Calculated properties

We ran LAK on r2SCAN geometries on an O atom (bonded to 1 In, 1 Ga and 2 Zn; to 1 In, 1 Ga and 1 Zn without the defect; 3.06 Å from the defect) at an O vacancy holding one H (charge -1; as H on metal; the missing O was bonded to 1 In and 2 Ga; nearest metals Ga at 1.5 Å, Ga at 1.7 Å, In at 2.7 Å, Zn at 3.1 Å and In at 3.5 Å) in amorphous In-Ga-Zn oxide (In:Ga:Zn = 1:3:2) (remark: such values missed their lab check; a learned potential made the glass; metals trap two of the electrons, and in HSE06 such forms are almost never as stable as charge +1) and found that its ¹⁷O NMR quadrupolar coupling parameter C_Q is -2.71 MHz.
When an O atom (neighbours In at 2.15 Å (which has 3 O), In at 2.17 Å (5 O), In at 2.19 Å (5 O), In at 2.37 Å (6 O); 2.45 Å from the defect) at an O vacancy (charge 0; the missing O was bonded to 3 In; nearest metals In at 1.5 Å, In at 1.9 Å, In at 2.6 Å, In at 3.0 Å and In at 3.5 Å) in amorphous indium gallium zinc oxide with an atomic ratio of In:Ga:Zn = 10:1:1 is calculated with HSE06 on r2SCAN geometries (remark: such values missed their lab check; a learned potential made the glass), the ¹⁷O NMR quadrupolar coupling parameter C_Q is 1.74 MHz and the asymmetry parameter of the nuclear quadrupole interaction is 0.41.
We ran LAK on r2SCAN geometries on an O atom (bonded to 2 In and 2 Zn; 3.76 Å from the defect) at an O vacancy (charge +2; the missing O was bonded to 2 In and 1 Zn; nearest metals In at 2.0 Å, In at 2.1 Å, Zn at 2.3 Å, Ga at 3.1 Å and Zn at 3.2 Å) in low-density a-InGaZnO4 (ρ = 5.24 g/cm³) (remark: such values missed their lab check; a learned potential made the glass; includes a lasting rearrangement of the glass) and found that its ¹⁷O NMR quadrupolar coupling parameter C_Q is -2.22 MHz.
We ran HSE06 on r2SCAN geometries on an O atom (bonded to 2 In, 1 Ga and 1 Zn at 1.90 to 2.47 Å) in amorphous indium gallium zinc oxide with an atomic ratio of In:Ga:Zn = 1:2:1 (defect-free, melt-quenched sample 3) (remark: such values missed their lab check; a learned potential made the glass) and found that its ¹⁷O NMR quadrupolar coupling parameter C_Q is 2.48 MHz.
When an O atom (bonded to 3 Ga; 3.54 Å from the defect) at an O vacancy (charge 0; the missing O was bonded to 3 Ga; nearest metals Ga at 1.4 Å, Ga at 1.6 Å, Ga at 2.1 Å, Ga at 3.0 Å and Ga at 3.4 Å) in non-crystalline Ga2O3 is calculated with HSE06 on r2SCAN geometries (remark: such values missed their lab check; a learned potential made the glass), the ¹⁷O NMR quadrupolar coupling parameter C_Q is 4.83 MHz.
We ran HSE06 on r2SCAN geometries on an O atom (bonded to 3 In; 3.87 Å from the defect) at an O vacancy (charge +2; the missing O was bonded to 3 In and 1 Zn; nearest metals In at 2.4 Å, In at 2.4 Å, In at 2.4 Å, Zn at 2.9 Å and In at 3.2 Å) in amorphous In-Ga-Zn oxide (In:Ga:Zn = 3:1:2) (remark: such values missed their lab check; a learned potential made the glass) and found that its ¹⁷O NMR quadrupolar coupling parameter C_Q is 4.31 MHz.
We ran LAK on r2SCAN geometries on an O atom (bonded to 3 In and 1 Zn; 3.37 Å from the defect) at an O vacancy holding one H (charge +1; as H on metal; the missing O was bonded to 1 In and 3 Zn; nearest metals In at 2.0 Å, Zn at 2.1 Å, Zn at 2.2 Å, Zn at 2.7 Å and Zn at 3.2 Å) in amorphous indium gallium zinc oxide with an atomic ratio of In:Ga:Zn = 3:1:1 (remark: such values missed their lab check; a learned potential made the glass) and found that its ¹⁷O NMR quadrupolar coupling parameter C_Q is 2.37 MHz.
We ran HSE06 on r2SCAN geometries on an O atom (bonded to 3 In and 1 Zn; 3.64 Å from the defect) at interstitial H (charge -1; as a hydroxyl; nearest metals Zn at 2.4 Å, In at 2.5 Å, In at 2.6 Å, In at 2.9 Å and In at 3.1 Å) in amorphous indium gallium zinc oxide with an atomic ratio of In:Ga:Zn = 5:1:3 (remark: such values missed their lab check; a learned potential made the glass; it may ionize in a larger cell; metals trap two of the electrons, and in HSE06 such forms are almost never as stable as charge +1; includes a lasting rearrangement of the glass; the sign means little, as η is near 1) and found that its ¹⁷O NMR quadrupolar coupling parameter C_Q is -2.26 MHz.